Computed values

GaSb (P4/mmm), (110) surface, 11.6 Å film by WC (remark: doubtful: it includes the strain energy of another functional's geometry) -> E_surf 0.45 J/m²
LiGaSe2 (I-42d), (110) surface, 6.2 Å film by MACE-MPA-0 (machine-learned potential) -> E_surf 0.39 J/m²
2H delafossite GaCuO2(10-10), 10.5 Å thick layer by PBE+U (remark: doubtful: it includes the strain energy of another functional's geometry) -> E_surf 0.74 J/m²
GeSiO4 (Cmmm), (100) surface, 12.3 Å film by TPSS (remark: doubtful: it includes the strain energy of another functional's geometry) -> E_surf 1.14 J/m²
brannerite-type CdV2O6 (C2/m), (010) surface, 7.1 Å film by GGA-PBE (remark: doubtful: it includes the strain energy of another functional's geometry) -> E_surf 0.52 J/m²
bronze-phase titanium dioxide(001), 12.7 Å thick layer by DFT-LDA -> E_surf 0.85 J/m² [experimental value: TiO2 (rutile, P42/mnm): mean surface energy 2.2 J/m² (surface enthalpy)]
ScCrC2(11-20) (P63/mmc), 6.5 Å thick layer by MACE-MPA-0 (machine-learned potential) -> E_surf 2.37 J/m²
LiBeAs (P4/nmm), (100) surface, 7.5 Å film by GGA-PBEsol (remark: doubtful: it includes the strain energy of another functional's geometry) -> E_surf 0.70 J/m²
manganese(001) (Fm-3m), 7.0 Å thick layer by MEAM (force field) -> E_surf 1.59 J/m²
ZrTaC2(10-10) (R-3m), 4.7 Å thick layer by MACE-MPA-0 (machine-learned potential) -> E_surf 3.46 J/m²
TaPbS2(11-20) (P63/mmc), 6.6 Å thick layer by DFT-LDA -> E_surf 1.30 J/m²
Ni3Sn4(001) (C2/m), 5.0 Å thick layer by PET-OMat-S (machine-learned potential) -> E_surf 0.79 J/m²